Computed values

| compound | functional | remark | thermochemical threshold energy at 0 K [eV] |
|---|---|---|---|
| gas-phase dissociative ionization e⁻ + AlMe(NMe2) → AlMe + NMe2⁺ (rearranged) + 2 e⁻ | CCSD(T)//ωB97X-D3(BJ) | not checked against measurements | 8.13 |
| the gas-phase dissociative ionization e⁻ + YH(OEt)2 → Y(OEt)2 + H⁺ + 2 e⁻ | CCSD(T)//ωB97X-D3(BJ) | not checked against measurements | 16.52 |
| electron-induced dipolar dissociation of gaseous Mg(OAc)2 into Mg(OAc)⁺ and OAc⁻ | CCSD(T)//ωB97X-D3(BJ) | not checked against measurements | 9.15 |
| gas-phase ion-pair formation e⁻ + TeMePh → TePh⁻ + CH3⁺ + e⁻ | r²SCAN-D4//ωB97X-D3(BJ) | not checked against measurements | 10.07 |
| gas-phase dissociative electron attachment e⁻ + Mo(CO)(PMe3) → Mo(PMe3)⁻ (as loosely held pieces) + CO | PBE0-D3(BJ)//ωB97X-D3(BJ) | not checked against measurements | 1.64 |
| the gas-phase dissociative electron attachment e⁻ + NbPhF4 → NbF4⁻ + Ph | PBE0-D3(BJ)//ωB97X-D3(BJ) | not checked against measurements | 1.38 |
| gas-phase dissociative electron attachment e⁻ + W(CO)5(NMe3) → W(CO)4(NMe3)⁻ + CO | r²SCAN-D4//ωB97X-D3(BJ) | not checked against measurements | 0.45 |
| gas-phase dissociative ionization e⁻ + BMe3(PMe3) → BMe3⁺ + PMe3 + 2 e⁻ | B2GP-PLYP-D3(BJ)//ωB97X-D3(BJ) | not checked against measurements | 10.53 |
| gas-phase DEA channel Cr(C6H6)(CO)3 + e⁻ → Cr(CO)3⁻ + C6H6 | B2GP-PLYP-D3(BJ)//ωB97X-D3(BJ) | not checked against measurements; the double hybrid and the other functionals disagree; a ground state's spin is unsure | 3.28 |